With LAK on r2SCAN geometries, we obtain for a Ga atom (bonded to 4 O; 3.28 Å from the defect) at an O vacancy with one H 3.6 Å away (charge -1; as H on metal; the missing O was bonded to 2 Ga and 1 Zn; the metals nearest to the vacant site are Ga at 1.5 Å, Ga at 1.6 Å, Zn at 2.1 Å, Ga at 3.2 Å and Ga at 3.2 Å) in amorphous ternary oxide containing gallium and zinc in a mole ratio of 2 to 1 (remark: such values missed their lab check; a learned potential made the glass; metals trap two of the electrons; includes a lasting rearrangement of the glass) a quadrupole coupling C_Q of ⁷¹Ga of -9.1 MHz.
With BEEF-vdW + harmonic transition-state theory on rescaled rev-vdW-DF2 geometries and vibrations, we obtain for migration of the O atom from a deeper site toward the Si-terminated (021) surface of ZrSi2 (axes c < a < b, the most weakly bound atom of an adsorbed layer of 9.8 O atoms/nm² (6 per cell), with the others left on the surface, from its most stable site up to 2.58 Å deep to that on the surface) (remark: not checked against measurements; metastable, as a structure with a displaced host atom lies lower; magnetic, but relaxed without spin) a log10 of the rate constant in s⁻¹ (200 °C) of 10.0, a log10 of the rate constant in s⁻¹ (300 °C) of 10.5 and a log10 of the rate constant in s⁻¹ (400 °C) of 10.9.
With r2SCAN meta-GGA, we obtain for Al on Sc's site next to F on O's site in cubic Sc2O3 (Ia-3) (charge +1, on the Sc site with 6 O at 2.12 Å) a Bader charge of O (mean over 2 atoms 2.0 Å from the defect's centre) of -1.47 e, a Bader charge of O (mean over 2 atoms 2.3 Å from the defect's centre) of -1.47 e, a Bader charge of Sc (mean over 2 atoms 2.6 Å from the defect's centre) of 2.08 e, a Bader charge of O (one atom 3.0 Å from the defect's centre) of -1.48 e, a Bader charge of Sc (one atom 3.0 Å from the defect's centre) of 2.07 e and a Bader charge of O (one atom 3.2 Å from the defect's centre) of -1.38 e.
Calculations on a surface O atom (bonded to H and Hf, and to Ta of the adsorbate; donating an H bond to O; 1.5 Å below the adsorbate-free surface's top heavy atom) beside intact adsorbed TaF5 on amorphous HfO2 with 6.7 OH per nm² (coverage 0.84 per nm²) with PBEsol ΔSCF on r2SCAN+rVV10 geometries (remark: its lab check passed, but had no case like this; one small patch, and a learned potential made the glass) yield a core-level O 1s binding energy (from the vacuum level of the adsorbate-free surface, calibrated to one measured line) of 536.25 eV and a core-level O 1s binding-energy shift (relative to the substrate's own line) of 1.74 eV.
With HSE06 on r2SCAN geometries, we obtain for an O atom (bonded to 2 In and 2 Ga; 2.81 Å from the defect) at interstitial H (charge -1; as H on metal; nearest metals In at 1.7 Å, Ga at 1.8 Å, Ga at 2.5 Å, Zn at 3.1 Å and Ga at 3.4 Å) in amorphous In-Ga-Zn-O (In:Ga:Zn = 1:2:1) (remark: such values missed their lab check; a learned potential made the glass; usually not the lowest form at this charge; includes a lasting rearrangement of the glass) a quadrupole coupling C_Q of ¹⁷O of -1.97 MHz.
Calculations on a surface O atom (bonded to 2 La, and to Hf of the adsorbate; accepting an H bond from O; 0.1 Å above the adsorbate-free surface's top heavy atom) beside the adsorbed product of the step O-H* + O-Hf(C5H5)(NMe2)2* → (O)2Hf(C5H5)(NMe2)* + HNMe2 (earlier: HfCp(NMe2)3 binds at O-H and loses NMe2 as HNMe2) on hydroxylated hexagonal La2O3(0001), with 10.0 OH per nm² (coverage 0.83 per nm²) with HSE06 ΔSCF on r2SCAN+rVV10 geometries (remark: its lab check passed, but had no case like this; one of several forms of this termination; the surface is metastable, as it has a lower form; the substrate's O line converged slowly; the product may have lower forms; a little less sure, as it converged slowly) yield a core-level O 1s binding-energy shift (relative to the substrate's own line) of 1.05 eV.
With r2SCAN meta-GGA, we obtain for an O atom (bonded to 1 In and 2 Ga at 1.81 to 2.18 Å) in amorphous ternary oxide containing indium and gallium in a mole ratio of 1 to 1 (defect-free, quenched sample 5) (remark: such values missed their lab check; a learned potential made the glass) a quadrupole coupling C_Q of ¹⁷O of 4.56 MHz and a field-gradient asymmetry η of 0.45.
With optB88-vdW//rev-vdW-DF2, we obtain for CH3CH2O on EtCp-precovered Rh(111) (1.9 EtCp/nm²) (1.57 nm² cell) (remark: the same calculation in rev-vdW-DF2 missed its lab check on clean surfaces; the clean surface's cell may differ in width) a change in adsorption energy from the clean surface (positive if weaker) of 0.18 eV.
Calculations on the reaction (MeCp)* → cyclo[C(CH2)CHCHCHCH]* + H* on Si-terminated HfSi(210) (axes b < c < a) with r2SCAN+rVV10//rev-vdW-DF2 (remark: not checked against measurements) yield a reaction energy (each species adsorbed separately) of 0.28 eV.
With transition-state theory on HSE06-D3(BJ)//r2SCAN+rVV10, we obtain for the reaction SiHCl3(g) → SiHCl2* + Cl* (dissociative adsorption) at two top atoms that face each other across a trough (bare Si and bare Si) on otherwise H-covered Si(110) (1.25 nm² cell) (remark: r2SCAN+rVV10 missed its lab check on barriers) a log10 of the rate constant of crossing the barrier in s⁻¹ (from the adsorbed state, 800 °C) of 10.7 and a log10 of the rate constant of crossing the barrier in s⁻¹ (from the adsorbed state, 1000 °C) of 10.9.
With r2SCAN-D4/SMD//B3LYP-D4 with no outer waters, we obtain for the aqueous conversion of [Co(HSO4)(H2O)5]²⁺ (octahedral, singlet, ligand bound by 1 sulfuryl O, protonated at sulfuryl O) to [Co(HSO4)(H2O)5]²⁺ (octahedral, quintet, ligand bound by 1 sulfuryl O, protonated at sulfuryl O) (ligand, in any protonation state: sulfate) (remark: not checked against measurements) a standard Gibbs energy change at 25 °C of 35.0 kJ/mol.
Calculations on SiH(CH3)3 adsorbed on Si-precovered Ir(111) with 7.8 Si atoms per nm² (1.03 nm² cell) with RPBE//rev-vdW-DF2 (remark: the same calculation in rev-vdW-DF2 missed its lab check on clean surfaces; it may split as it lands) yield a change in adsorption energy from the clean surface (positive if weaker) of -0.12 eV.